Simulation summary

Calculations on N-site H (HN) in rock-salt ZrN with DFT-r2SCAN (remark: not checked against measurements) yield an isotropic principal value of the elastic dipole (positive if it expands the crystal) of 0.0 eV.
With transition-state theory on rev-vdW-DF2//r2SCAN+rVV10, we obtain for W(CO)6 adsorbed on a full inhibitor layer of (dimethylamino)trimethylsilane (bound by SiMe3(NMe2) + H* → SiC3H9* + C2H7N; 2.8 per nm²), less one molecule per cell, on amorphous SiO2 with 4.1 OH per nm² (1.45 nm² cell, gas at 10 Pa) (remark: not checked against measurements; one patch of a glass that a learned potential made; the slab has a lower form; with estimated vibrations) a log10 of the equilibrium fractional coverage by the intact molecule, ignoring reactions (250 °C) of -8.7.
With DFT-HSE06, we obtain for polar o-HfO2 with 18.8% of the cations replaced by Cr and 4.69% of the O sites left vacant as compensation (zero stress, single Hf26Cr6O61 SQS, single domain, axis 1 ∥ long axis, axis 3 ∥ P (fluorite reference)) (remark: not checked against measurements) an elastic constant C44 of 82 GPa, an elastic constant C55 of 41 GPa and an elastic constant C66 of 79 GPa.
With r2SCAN on r2SCAN+rVV10 geometries, we obtain for a Te atom (bonded to 2 Si) of gaseous bis(trimethylsilyl)tellurium (Te(SiMe3)2) (free molecule) a Bader charge of Te (ground state) of -0.92 e and a Bader charge of Te (with the core hole, counting its charge) of -0.55 e.
With r2SCAN (VASP), we obtain for Ti substituting for Al at the (111) coherent twin boundary in Al in Fm-3m (ΔE = E(site) − E(bulk site)) (remark: not checked against measurements; the reference site may not be converged) a site energy (0.0 Å from the fault's middle, in hexagonal stacking) of -0.003 eV, a site energy (2.3 Å from the fault's middle, in cubic stacking) of 0.040 eV, a site energy (4.6 Å from the fault's middle, in cubic stacking) of 0.068 eV and a site energy (6.9 Å from the fault's middle, in cubic stacking) of 0.069 eV.
With transition-state theory on r2SCAN+rVV10, we obtain for the reaction O-H* + Ru(EtCp)(NC4H4) → O-Ru(EtCp)* + pyrrole (Ru(EtCp)(NC4H4) = (ethylcyclopentadienyl)(pyrrolyl)ruthenium) on amorphous TiO2 film surface with an areal OH density of 4.1/nm² (10 Pa gas pressure, 1.46 nm² cell) (remark: this method missed its lab check on sticking probabilities; one patch of a glass that a learned potential made; with estimated vibrations) a log10 of the net rate per site in s⁻¹, ignoring competing reactions (150 °C) of 0.9, a log10 of the net rate per site in s⁻¹, ignoring competing reactions (250 °C) of 3.2, a log10 of the net rate per site in s⁻¹, ignoring competing reactions (350 °C) of 3.3 and a log10 of the net rate per site in s⁻¹, ignoring competing reactions (450 °C) of 2.7.
Calculations on gaseous Te(OH) (name: hydroxotellurium) with ωB97M-V//ωB97X-D3(BJ) yield a Te 5p share of the orbital emptied by vertical ionization of 95 % and a root-mean-square radius of the orbital emptied by vertical ionization of 1.6 Å.
Calculations on a vacant Si site near the SiO2/Si(001) interface (structural model 3) (3.3 Å deep on the Si side of interface 2, 4 Si bonds at the site) with DFT-HSE06 (remark: one site in one model; the defect moves or rebonds away from this site; a nearby site is lower; a lower state of another sort isn't counted; this method missed its lab check) yield a transition level above valence band of Si (+1/-2) of 0.94 eV, a transition level below conduction band of Si (+1/-2) of 0.19 eV, a transition level above valence band of amorphous SiO2 (+1/-2) of 5.09 eV and a transition level below conduction band of amorphous SiO2 (+1/-2) of 2.38 eV.
With r2SCAN+rVV10, we obtain for the tetragonal (P42/nmc) phase of ZrO2 doped with In on 6.25% of cation sites, with 1.56% of the O sites vacant for charge compensation (coherent with the (111) plane of the polar phase at +2% biaxial strain, in its own most stable orientation, one SQS supercell (Zr30In2O63)) (remark: the tetragonal cell is distorted, and is tetragonal only on average) a volume per cation site of 34.36 Å³ and a mean in-plane stress (positive if tensile) of 2.6 GPa.
With HSE06+rVV10 on r2SCAN+rVV10 geometries, we obtain for single Nb atom on freestanding 1H-MoSe2 monolayer with an Se divacancy formed by removing the top and bottom Se atoms of one column (adsorption geometry, 79-atom sheet under periodic boundary conditions) a highest filled level relative to the vacuum (on the atom's side) of -5.20 eV and a lowest empty level relative to the vacuum (on the atom's side) of -4.06 eV.
With r2SCAN+rVV10//rev-vdW-DF2, we obtain for the reaction 11 Al3Ti(s) + Ti(C6H6)2(g) → 12 TiC(s) + 33 Al(s) + 6 H2(g) (remark: this method missed its lab check, putting depositions too far uphill) an electronic reaction energy of -5.53 eV, a reaction free energy with each gas at 1 bar (200 °C) of -10.39 eV, a reaction free energy with each gas at 1 bar (300 °C) of -11.07 eV and a reaction free energy with each gas at 1 bar (400 °C) of -11.76 eV.
With DFT-r2SCAN, we obtain for NiB in Cmcm (remark: not checked against measurements) a share of the Fermi surface area (open sheets) of 100 %.